Formula  Symmetry  System  Functional  Remark  Result
Ni  Fm-3m  solute Ag on the (111) surface, unreconstructed, with the B step (close-packed, with a triangular microfacet), on the vicinal (332) surface with terraces 11.3 Å wide, one Ag per 7.3 Å of step, with Ag in place of a step-edge Ni atom  GGA-PBEsol  -  Ag site moment, m(Ag) 0.0 Bohr magnetons
additional silver atom in the amorphous Cu50Zr50 matrix  -  relaxed from the largest voids, mean over sites  r²SCAN  a learned potential made the glass  m_Ag at the local minimum 0.0 Bohr magnetons; d_min(Ag–X) at rest, X = any neighbouring atom 2.60 Å
Ti2N  P42/mnm  interstitial Ag  r²SCAN  -  Ag site moment, m(Ag) 0.0 Bohr magnetons; relaxation volume ΔV_rel 15.5 Å3; minimum Ag-Ti distance 2.36 Å; minimum Ag-N distance 2.65 Å
titanium  P6_3/mmc  silver diffusing interstitially  r²SCAN  -  m_Ag at the TS 0.0 Bohr magnetons; saddle-point relaxation volume 20.1 Å3; shortest Ag-Ti interatomic distance at the saddle point 2.52 Å
AlTi2C  P6_3/mmc  silver diffusing interstitially  r²SCAN  -  m_Ag at the TS 0.0 Bohr magnetons; saddle-point relaxation volume 14.5 Å3; shortest Ag-Al interatomic distance at the saddle point 2.31 Å; shortest Ag-Ti interatomic distance at the saddle point 2.62 Å